DFT results

* Sc6Ga2Al (Immm): r2SCAN bulk modulus 73 GPa